According to r2SCAN meta-GGA, γ-Ga [Cmcm, orthorhombic] has an interband ε2 (3 eV) of 11 and an interband ε2 (5 eV) of 2.2.
At the r2SCAN meta-GGA level, Ni14ZnIn [Amm2, orthorhombic] shows a magnetic moment of 0.54 μB per atom.
According to r2SCAN+U, AgCuF3 [P21/c, monoclinic] has a volume of 12.6 Å³ per atom.
According to r2SCAN+U, Cs2NiIrO6 [P-3m1, trigonal] has an electron effective mass of 16.00 electron masses.
According to r2SCAN meta-GGA, CeAuSi [P-6m2, hexagonal] has a magnetisation of 0.20 T and a spin polarisation at Fermi level of 53 %.
According to r2SCAN meta-GGA, TaVMn2Ir2Al2 [P-4m2, tetragonal] (remark: metallic, and in good metals electrons carry most of the heat) has a bulk over shear modulus of 1.79, a longitudinal sound speed of 6.02 km/s, a transverse sound speed of 3.41 km/s, a mean sound speed of 3.79 km/s, a Debye temperature of 475 K and a minimum lattice thermal conductivity of 1.3 W/(m K).
At the r2SCAN meta-GGA level, Li3Rh2Ga3 [R3m, rhombohedral] shows a unscreened plasma energy of free electrons of 5.37 eV, a least unscreened plasma energy over polarisations of 3.21 eV, a lowest plasmon of 13.75 eV, a plasmonic quality −ε1/ε2 at 633 nm of 0.84, a sunlight absorbed by an opaque piece of 29 % and a daylight through a 10 nm film of 38 %.
At the r2SCAN+U level, SrNpF6 [Fm-3m, cubic] shows an electrons per atom (filled shells, Np 6d) of 1.1, a band centre from the valence band top (filled shells, Np 6d) of -4.18 eV, an electrons per atom (filled shells, Np 5f) of 3.6, a band centre from the valence band top (filled shells, Np 5f) of -0.77 eV, an electrons per atom (filled shells, F 2p) of 5.5 and a band centre from the valence band top (filled shells, F 2p) of -3.52 eV.
At the r2SCAN meta-GGA level, Zr [R-3m] shows a width of hyperbolic range of 0.00 eV and a mean interband ε2 from 800 to 2500 nm of 49.
At the HSE06 hybrid DFT level, Fe7(HPO4)4(PO4)2 [P-1, triclinic] shows a calculated least direct gap of 3.60 eV.
At the r2SCAN+rVV10 shifted to the HSE06 gap level, C17H11NO [Pc] shows a refractive index at long wavelengths of 2.07, an electronic permittivity of 4.27, a refractive index at 589 nm of 2.45, a birefringence at long wavelengths of 0.874, a birefringence at 589 nm of 1.623 and an onset of direct absorption at 1 per μm of 2.40 eV.
According to r2SCAN meta-GGA, AgNb6Se8 [P-3, trigonal] has a volume of 20.2 Å³ per atom.
According to r2SCAN meta-GGA, NiTiS2 [Pnma] has a permittivity at 633 nm (ε1) of 4.5 and a permittivity at 633 nm (ε2) of 15.
According to r2SCAN meta-GGA, Mg2Pd3Sn [R-3m, rhombohedral] has a quadrupole coupling size (Pd) of 157 MHz, a highest NQR line (Pd) of 44.2 MHz, a field gradient Vzz (Sn) of -19.1 ×10²¹ V/m² and a field gradient's asymmetry (Sn) of 0.00.
According to r2SCAN meta-GGA, Sr2MgIn3 [Fmmm, orthorhombic] has a mean Bader basin volume (Sr) of 21.6 Å³, a mean Bader basin volume (Mg) of 13.0 Å³ and a mean Bader basin volume (In) of 41.9 Å³.
At the r2SCAN meta-GGA level, SrPdSi3 [I4mm] shows a mean Bader charge (Sr) of 1.38 e, a mean Bader charge (Pd) of -1.11 e and a mean Bader charge (Si) of -0.09 e.
At the r2SCAN meta-GGA level, K3Mg20In14 [Pm-3m, cubic] shows a colour CIELAB (L*) of 87, a colour CIELAB (a*) of -2, a colour CIELAB (b*) of -2 and a colour CIELAB (C*) of 3.
At the r2SCAN+rVV10 shifted to the HSE06 gap level, C6H8BaN6O8 [P-1, triclinic] shows a refractive index at long wavelengths of 1.71, an electronic permittivity of 2.93, a refractive index at 589 nm of 1.74, a birefringence at long wavelengths of 0.368, a birefringence at 589 nm of 0.396 and a Abbe number of 41.
According to r2SCAN meta-GGA, Y3PtZn3 [Imm2, orthorhombic] has a mean Bader basin volume (Y) of 17.7 Å³, a mean Bader basin volume (Pt) of 28.0 Å³ and a mean Bader basin volume (Zn) of 24.5 Å³.
According to r2SCAN meta-GGA, Na2TeO4 [Pbcn, orthorhombic] has a shear modulus of 34.9 GPa, a Young's modulus of 90.2 GPa, a Poisson ratio of 0.29, a density of 4.34 g/cm³, a hydrostatic bulk modulus of 69.8 GPa and a universal anisotropy index of 1.1. When Na2TeO4 (Pbcn) is measured, the density is 4.28 g/cm³ (orthorhombic, measured density).
At the r2SCAN meta-GGA level, ZrNi4B [P6/mmm, hexagonal] (remark: metallic, and in good metals electrons carry most of the heat) shows a bulk over shear modulus of 2.20, a longitudinal sound speed of 6.47 km/s, a transverse sound speed of 3.44 km/s, a mean sound speed of 3.84 km/s, a Debye temperature of 507 K and a minimum lattice thermal conductivity of 1.5 W/(m K).
At the r2SCAN meta-GGA level, Sr3Ca2Mg [Cmmm] (remark: metallic, and in good metals electrons carry most of the heat) shows a bulk over shear modulus of 2.31, a longitudinal sound speed of 3.32 km/s, a transverse sound speed of 1.74 km/s, a mean sound speed of 1.95 km/s, a Debye temperature of 163 K and a minimum lattice thermal conductivity of 0.30 W/(m K).
At the r2SCAN meta-GGA level, LaNi2Sn2 [P4/nmm, tetragonal] shows a density of 8.07 g/cm³.
According to r2SCAN meta-GGA, BaAgGa2Si [Imm2, orthorhombic] has a mean Bader basin volume (Ba) of 25.4 Å³, a mean Bader basin volume (Ag) of 22.0 Å³, a mean Bader basin volume (Ga) of 20.0 Å³ and a mean Bader basin volume (Si) of 22.8 Å³.